Computed values

Within PBEsol, AgAu3In [C2/c, #15] is found to have a θD from the mean sound velocity of 160.5 K.

Within PBEsol, TaCoNi2 [P4/mmm, #123] is found to have a θD from the mean sound velocity of 464.6 K.

AuAlSnSe4 [I-4] was studied in r2SCAN, where its θD from the mean sound velocity equals 170.1 K.

Within HSEsol, RhPt5 [Cmmm, #65] is found to have a θD from the mean sound velocity of 188.4 K.

ordered RuSi0.5Ge0.5 [P21, #4] was studied in r2SCAN, where its θD from the mean sound velocity equals 457.7 K.

Within PBEsol, Li3TaS3Te [R3m, #160] is found to have a θD from the mean sound velocity of 150.6 K.

Within LDA, Ba2PdSe [R-3m] is found to have a θD from the mean sound velocity of 178.8 K.

PbGeTeO6 [P-6c2, #188] was studied in r2SCAN, where its θD from the mean sound velocity equals 371.3 K.

Within PBEsol, LuI3O9 [P21/c] is found to have a θD from the mean sound velocity of 287.3 K.

Within PBEsol, La3Cu2Sn4 [C2/m, #12] is found to have a θD from the mean sound velocity of 264.9 K.

Within PBEsol, Zr2WAu [P4/mmm, #123] is found to have a θD from the mean sound velocity of 250.8 K.

Within rVV10, NaLiTa2S4 [P-3m1, #164] is found to have a θD from the mean sound velocity of 378.3 K.

Ta4Mo3 [R3m] was studied in EAM (force field), where its θD from the mean sound velocity equals 322.2 K.

Within PET-OMat-S (machine-learned potential), LaZn2In [Pmma, #51] is found to have a θD from the mean sound velocity of 207.3 K.

Zn2PtO4 [Cmmm] was studied in PBEsol, where its θD from the mean sound velocity equals 368.4 K.

Pt16BiAs [C2/m, #12] was studied in r2SCAN, where its θD from the mean sound velocity equals 199.7 K.

Within PBEsol, Ba3Fe2GeO9 [P-3m1, #164] is found to have a θD from the mean sound velocity of 545.7 K.

CaSn2S3 [P-3m1] was studied in WC, where its θD from the mean sound velocity equals 324.6 K.

Within PBEsol, Ta3Co4Ge2Si2 [Immm, #71] (in the Zr3Co4Ge2Si2 lattice) is found to have a θD from the mean sound velocity of 406.2 K.

Within r2SCAN, Mo2RhAl [P4/mmm] (on the lattice of Mo2RhCo) is found to have a θD from the mean sound velocity of 491.4 K.

CrOs3 [Pmmn, #59] was studied in HSE06, where its θD from the mean sound velocity equals 477.1 K.

InGa2Al3As6 [R3] was studied in PBEsol, where its θD from the mean sound velocity equals 326.8 K.

Within PBEsol, Ni5S [C2/m, #12] is found to have a θD from the mean sound velocity of 433.1 K.

Na2AuGaF6 [C2/m, #12] was studied in PBEsol, where its θD from the mean sound velocity equals 237.7 K.